crystal & symmetry & system & method & MLIP activation barrier E$_{a}$ for CH$_{4}$ dissociation from the gas phase at MLIP-optimized geometries [eV] & MLIP activation barrier E$_{a}$ for dissociation of adsorbed CH$_{4}$ at MLIP-optimized geometries [eV] \\
\hline
Co2MnGe & Fm-3m & (110) surface & PET-MAD (on structures that it relaxed, not DFT) & 0.16 & 0.40 \\